DFT results

diamond-cubic Ge (space group Fd-3m), Si on Ge's site next to interstitial F, at the measured lattice, charge -1, C3v symmetry, local vibrational mode: the highest of 2, mainly a stretch of Si-F; r2SCAN meta-GGA (remark: the cell may be too small; may depend on the cell's size and k-points); fraction of the mode's kinetic energy localized on the defect's F atom 0.58; fraction of the mode's kinetic energy localized on the defect's Si atom 0.38; vibration angle of the defect's F atom from a ⟨111⟩ direction 0 deg
zincblende SiC, H_i-Al_Si associate, 3C polytype, charge 0, Cs symmetry, local vibrational mode: the highest of 3, mainly a stretch of C-H; r2SCAN meta-GGA; fraction of the mode's kinetic energy localized on the defect's H atom 0.93; fractional contribution to the mode kinetic energy from a C neighbour 1.10 Å away from the H of the defect 0.07; vibration angle of the defect's H atom from a ⟨110⟩ direction 3 deg
ordered Hf0.5Zr0.5O2 (space group Pc, #7), H_i-Ti_Hf associate, polar orthorhombic phase, Hf and Zr in alternate (001) planes, charge 0, C1 symmetry, local vibrational mode: the 2nd highest of 3, a bend or wag of H across its bond to O; r2SCAN meta-GGA; fraction of the mode's kinetic energy localized on the defect's H atom 0.92; normalized kinetic energy distribution (KED) weight in the mode for a neighboring O atom 0.97 Å away from the defect's H 0.02
zincite (ZnO), Al_Zn-Ag_Zn associate, charge 0, C1 symmetry, local vibrational mode: the 4th highest of 8, mostly of atoms other than the defect's Al; r2SCAN meta-GGA; normalized kinetic energy distribution (KED) weight in the mode for a neighboring O atom 1.80 Å away from the defect's Al 0.38; mode kinetic energy fraction on O at 1.79 Å from the defect Al atom (higher value of 2 such neighbors) 0.23; fraction of the mode's kinetic energy on an O atom 1.79 Å from the defect's Al (smaller fraction of 2 such atoms) 0.23; normalized kinetic energy distribution (KED) weight in the mode for a neighboring O atom 1.75 Å away from the defect's Al 0.07; fraction of the mode's kinetic energy localized on the defect's Al atom 0.05